Calculated properties

Ca3PbF8 in P4/mmm, Au substituting for Pb, 1 in 4 / PBE / net spin moment of the cell 1 μB / largest spin moment on one atom 0.594 μB
ordered Si$_{2.25}$Ge$_{0.75}$N$_{4}$ in P1, neutral Si-site vacancy (site 7 of 9), calculated in a cell of 28 atoms / revPBE+D3(BJ) (remark: doubtful: the moment doesn't fit the electron count, so bands are partly filled on this k-mesh) / net spin moment of the cell 3.609 μB / largest spin moment on one atom 0.593 μB
In$_{3}$GaTe$_{2}$Se$_{2}$ in P3m1, P substituting for Se (next to 3 Ga), site fraction 1/8 / HSE03 (remark: doubtful) / net spin moment of the cell 0.500 μB / largest spin moment on one atom 0.094 μB
TiSiC$_{2}$ in P3m1, Al substituting for Si (site 4 of 4), site fraction 1/12 / PBE (remark: doubtful) / net spin moment of the cell 0.058 μB / largest spin moment on one atom 0.005 μB
Rb$_{3}$TaO$_{8}$ in I$\bar{4}$2m, neutral Rb-site vacancy (12-fold site), calculated in a cell of 24 atoms / PBE / net spin moment of the cell 1 μB / largest spin moment on one atom 0.076 μB
WMoS$_{2}$Te$_{2}$ in P3m1, neutral Te-site vacancy (next to 3 Mo), calculated in a cell of 24 atoms / rev-vdW-DF2 (remark: doubtful) / net spin moment of the cell 0.125 μB / largest spin moment on one atom 0.038 μB
HgZnSTe in R3m, N substituting for S (next to 4 Hg), site fraction 1/8 / PBE (remark: doubtful: the moment doesn't fit the electron count, so bands are partly filled on this k-mesh) / net spin moment of the cell 0.635 μB / largest spin moment on one atom 0.081 μB
ordered Al$_{0.5}$Ga$_{0.5}$N in P3m1, neutral H interstitial, calculated in a cell of 36 atoms / PBE (remark: doubtful) / net spin moment of the cell 0.926 μB
PbTiO$_{3}$ in Cmm2, In substituting for Pb, doped with 25% indium and biaxially strained by +1% in the (110) plane / revPBE / net spin moment of the cell 0.996 μB / largest spin moment on one atom 0.269 μB
SD-Li$_{2}$PNO$_{2}$, neutral native N interstitial, calculated in a cell of 48 atoms / r²SCAN / net spin moment of the cell 1 μB / largest spin moment on one atom 0.210 μB
Ni$_{3}$Fe in I4/mmm, neutral Ni-site vacancy (site 2 of 2), calculated in a cell of 32 atoms / LAK (remark: doubtful) / net spin moment of the cell 40.82 μB
ordered AlSe$_{0.5}$S$_{0.5}$, Cd substituting for Al (next to 1 Al and 3 S) in a sheet, Cd doping level: 12.5% / RPBE / net spin moment of the cell 0.930 μB / largest spin moment on one atom 0.079 μB
ordered Hf$_{0.5}$Ti$_{0.5}$O$_{2}$ in Pmc2$_{1}$, Ta substituting for Hf, site fraction 1/4 / r²SCAN (remark: doubtful) / net spin moment of the cell 1 μB / largest spin moment on one atom 0.201 μB
BaAl$_{2}$B$_{2}$O$_{7}$ in R32, neutral Ba-site vacancy, calculated in a cell of 48 atoms / r²SCAN / net spin moment of the cell 2 μB / largest spin moment on one atom 0.163 μB
kyanite (Al$_{2}$SiO$_{5}$), Ga substituting for Si (site 2 of 2), site fraction 1/4 / r²SCAN / net spin moment of the cell 1 μB / largest spin moment on one atom 0.417 μB
γ-LiAlO$_{2}$, N substituting for O, N doping level: 12.5% / mBJ / net spin moment of the cell 1 μB / largest spin moment on one atom 0.561 μB
calcite-type GaBO3 in R-3c, neutral B vacancy, 40-atom cell / PBE / net spin moment of the cell 3 μB / largest spin moment on one atom 0.709 μB
Ca$_{3}$P$_{2}$O$_{8}$ in R$\bar{3}$m, Si substituting for P, Si doping level: 25% / LDA / net spin moment of the cell 0.992 μB / largest spin moment on one atom 0.149 μB
TiSnS$_{3}$Se in P3m1, neutral S-site vacancy (site 2 of 3), calculated in a cell of 24 atoms / HSE06 / net spin moment of the cell 2 μB / largest spin moment on one atom 0.637 μB
PbFCl in Pmmn, O substituting for F, -2% biaxial strain in the (100) plane, 1/8 doping / r2SCAN+rVV10 / net spin moment of the cell 1 μB / largest spin moment on one atom 0.432 μB
Si3GeO8 in C2, neutral Si vacancy (site 1 of 2), 24-atom cell / WC / net spin moment of the cell 4 μB / largest spin moment on one atom 0.918 μB
KTaO3 in Pm-3m, neutral Ta vacancy, 40-atom cell / revPBE (remark: doubtful: the moment doesn't fit the electron count, so bands are partly filled on this k-mesh) / net spin moment of the cell 4.853 μB / largest spin moment on one atom 0.484 μB
orthorhombic La$_{2}$Ti$_{2}$O$_{7}$ in Cmc2$_{1}$, vanadium substituting for Ti (site 2 of 2), site fraction 1/8 / r²SCAN / net spin moment of the cell 1 μB
ordered Ge$_{0.5}$Si$_{2.5}$N$_{4}$ in I$\bar{4}$, neutral Si-site vacancy (site 2 of 2), calculated in a cell of 28 atoms / r²SCAN / net spin moment of the cell 4 μB
Ge2Si in P3m1, In substituting for Ge (site 6 of 8), 12.5% In / PBEsol (remark: doubtful) / net spin moment of the cell 0.095 μB / largest spin moment on one atom 0.023 μB
rhombohedral BiFeO3 in R3c, neutral Bi vacancy, 30-atom cell / RPBE / net spin moment of the cell 1 μB / largest spin moment on one atom 3.732 μB
InGaAl2O6 in R3, neutral missing indium atom, supercell of 40 atoms / PBE / net spin moment of the cell 2.999 μB / largest spin moment on one atom 0.439 μB
TiO2-II in Pbcn, V substituting for Ti, 1 in 8 / r²SCAN / net spin moment of the cell 1 μB / largest spin moment on one atom 0.964 μB
ordered Ge$_{0.5}$Si$_{0.5}$O$_{2}$ in I4$_{1}$md, In substituting for Ge, site fraction 1/6 / PBEsol (remark: doubtful) / net spin moment of the cell 0.276 μB / largest spin moment on one atom 0.024 μB
ordered AlP$_{0.5}$As$_{0.5}$ in P$\bar{4}$m2, Ge substituting for P, Ge doping level: 12.5% / PBE (remark: doubtful) / net spin moment of the cell 0.234 μB / largest spin moment on one atom 0.029 μB
Ta3VO10 in Pm, N substituting for O (site 2 of 10), 5% N / r²SCAN / net spin moment of the cell 1 μB
InGa$_{4}$AlN$_{6}$ in P3m1, neutral Ga-site vacancy (site 2 of 4), calculated in a cell of 36 atoms / PBE / net spin moment of the cell 3.001 μB / largest spin moment on one atom 0.485 μB